First-principles data

At the DFT (r2SCAN) level, the (100) surface of CaMgAg (space group Pnma) (ending in Ag over Mg) shows an outer atoms move out from slab middle (Ag) of -0.17 Å.
According to DFT (r2SCAN), a (0 1 0)-oriented surface of orthorhombic barium zirconium fluoride (BaZr2F11) (space group Ibam) (F-terminated, with 2 F beneath) has an outer atoms move out from slab middle (F) of 0.61 Å.
At the r2SCAN+rVV10 level, a (1 0 0)-oriented surface of monoclinic ordered Hf0.5Ti0.5S2 (space group C2/m) (terminated by 2 S, with HfTi beneath) shows an outer atoms move out from slab middle (S) of 0.01 Å.
At the r2SCAN+rVV10 level, a (0 0 1)-oriented surface of monoclinic Ag2SiTe3 (space group P2_1/c) (Ag-terminated, with Te beneath) shows an outer atoms move out from slab middle (Ag) of -0.97 Å.
At the DFT (r2SCAN) level, the (010) surface of brannerite-type MgV2O6 (space group C2/m) (ending in MgV2O6 over MgV2O6) shows an outer atoms move out from slab middle (Mg) of -0.19 Å and an outer atoms move out from slab middle (V) of -0.16 Å.
At the DFT (r2SCAN) level, a (11-20)-oriented surface of rhombohedral palladium telluride (PdTe) (space group R3m) (Te-terminated, with Pd beneath) shows an outer atoms move out from slab middle (Te) of 0.07 Å.
At the DFT (r2SCAN) level, the (001) surface of CaIrO3 (space group Pnma) (ending in 2 O over O) shows an outer atoms move out from slab middle (O) of -0.06 Å.
According to r2SCAN+rVV10, the (001) surface of Ba2CaSnS4 (space group P2/m) (ending in half a plane of BaSn over S) has an outer atoms move out from slab middle (Ba) of -0.19 Å and an outer atoms move out from slab middle (Sn) of -0.51 Å.
At the DFT (r2SCAN) level, a (2 0 -1)-oriented surface of monoclinic cobalt iron selenide (CoFe2Se4) (space group C2/m) (Se-terminated, with Se and Fe beneath) shows an outer atoms move out from slab middle (Se) of 0.00 Å.
According to DFT (r2SCAN), a (0 0 1)-oriented surface of CrB-type VB (space group Cmcm) (VB-terminated, with VB beneath) has an outer atoms move out from slab middle (V) of -0.07 Å and an outer atoms move out from slab middle (B) of -0.05 Å.
At the r2SCAN+rVV10 level, a (1 0 0)-oriented surface of orthorhombic rubidium plutonium chloride (Rb2PuCl5) (space group Pnma) (Cl-terminated, with Cl and 2 Rb beneath) shows an outer atoms move out from slab middle (Cl) of 0.00 Å.
At the DFT (r2SCAN) level, a (1 0 0)-oriented surface of cubic Ti-Ni-Ir compound Ti2NiIr (space group Fm-3m) (terminated by a half-occupied layer of Ti, with NiIr beneath) shows an outer atoms move out from slab middle (Ti) of -0.13 Å.